Computed values

PBE+D3 predicts that ordered In₀.₇₅Ga₀.₂₅Se (No. 156) ([0001] axis strained uniaxially by -1%) has a theoretical VBM–CBM gap of 0.3 eV.
DFT-PBE gives Pt₂AgCu₅ (No. 65) (under biaxial strain of +1.5% in the (010) plane, other dimensions fixed) a theoretical VBM–CBM gap of 0.0 eV.
DFT-r2SCAN predicts that In₃V₂As₃ (No. 155) has a theoretical VBM–CBM gap of 0.0 eV.
TPSS predicts that ordered YSc₀.₅Al₀.₅N₂ (No. 166) has a theoretical VBM–CBM gap of 0.3 eV.
As measured, GaN (F-43m) has a band gap of 3.3 eV (zincblende, 0 K, direct). PBE0@PBE predicts that zinc-blende GaN (F-43m) has a theoretical VBM–CBM gap of 3.7 eV.
In experiments on unstrained SiO2 (hexagonal, P3121), the band gap is 8.9 eV (direct). GLLB-SC predicts that low quartz (SiO₂) (under biaxial strain of +2% in the (0001) plane, other dimensions fixed) has a theoretical VBM–CBM gap of 9.6 eV.
LAK predicts that HfV₃O₈ (No. 10) has a theoretical VBM–CBM gap of 0.0 eV.
DFT (LDA) predicts that In3GaAl2P6 (P3m1) (+2.25% shear strain between [11-20] and [0001]) has a theoretical VBM–CBM gap of 0.7 eV.
SCAN predicts that boron carbide (B₁₃C₂) (pressure: 8 GPa) has a theoretical VBM–CBM gap of 0.0 eV.
DFT-PBE gives ordered Ge₀.₂₅Si₀.₇₅O₂ (No. 5) (+3% (001) biaxial strain) a theoretical VBM–CBM gap of 4.4 eV.
Experiment gives unstrained SnO2 (P42/mnm) a band gap of 3.5 eV (approximate). DFT (LDA) gives cassiterite (SnO₂) (+2% (001) biaxial strain) a theoretical VBM–CBM gap of 0.9 eV.
In the lab, unstrained AlPO4 (phase not stated) shows an optical gap of 8.1 eV. revPBE gives AlPO₄ (No. 82) ([110] axis strained uniaxially by +1.2%) a theoretical VBM–CBM gap of 6.0 eV.